Crystal & Space group & Case & Method & Remark & Result \\
\hline
Nb2CSn MAX phase & P63/mmc & - & DFT-r2SCAN & - & average DOS within approximately ±0.2 eV of the Fermi level 0.415 states/eV per atom \\
PdAuSn$_8$ & C222, no. 21 & +1.6% strain applied along the [010] axis & DFT-PBEsol & doubtful & average DOS within approximately ±0.2 eV of the Fermi level 0.432 states/eV per atom; energy difference ΔE with respect to the unstrained lattice 0.518 meV/atom \\
NaCl-type HgTe & - & - & DFT (LDA) & - & average DOS within approximately ±0.2 eV of the Fermi level 0.549 states/eV per atom; avg. Fermi velocity v$_F$ 8.940 10⁵ m/s \\
NiO$_2$ & Cmcm, no. 63 & - & r²SCAN+rVV10 & - & average DOS within approximately ±0.2 eV of the Fermi level 0.496 states/eV per atom \\
AuAg & P4/mmm, no. 123 & - & WC & - & average DOS within approximately ±0.2 eV of the Fermi level 0.278 states/eV per atom; avg. Fermi velocity v$_F$ 12.28 10⁵ m/s \\
AgIn & P-6m2 & - & DFT-PBE & - & average DOS within approximately ±0.2 eV of the Fermi level 0.311 states/eV per atom; avg. Fermi velocity v$_F$ 11.39 10⁵ m/s \\
RuPtPdNi & Pmmm, no. 47 & sheared by +4.5% between the [001] and [010] axes & PW91 & - & average DOS within approximately ±0.2 eV of the Fermi level 1.645 states/eV per atom; energy difference ΔE with respect to the unstrained lattice 10.68 meV/atom; shear stress component 5.440 GPa \\
HfTaTe$_4$ & - & sheet, biaxial strain ε$_∥$ = +2% & DFT-PBEsol & - & average DOS within approximately ±0.2 eV of the Fermi level 0.513 states/eV per atom \\
HfIn$_3$N$_4$ & Pm$\bar{3}$m, no. 221 & - & DFT-PBE & - & average DOS within approximately ±0.2 eV of the Fermi level 0.270 states/eV per atom \\
Li3Al2 & R-3m & +1% biaxial strain in the (0001) plane & DFT-PBE & - & average DOS within approximately ±0.2 eV of the Fermi level 0.200 states/eV per atom; energy difference ΔE with respect to the unstrained lattice 1.364 meV/atom; mean in-plane normal stress in the tension-positive convention 1.290 GPa \\
TiCrCSi & R3m, no. 160 & - & DFT-PBEsol & - & average DOS within approximately ±0.2 eV of the Fermi level 0.963 states/eV per atom; avg. Fermi velocity v$_F$ 2.332 10⁵ m/s \\
ordered In$_{0.2}$Ga$_{0.8}$As$_{0.2}$Sb$_{0.8}$ & R3m, no. 160 & (11$\bar{2}$0)-plane biaxial strain: +0.5% & DFT-PBE & - & average DOS within approximately ±0.2 eV of the Fermi level 0.051 states/eV per atom; energy difference ΔE with respect to the unstrained lattice 0.367 meV/atom; mean in-plane normal stress in the tension-positive convention 0.465 GPa \\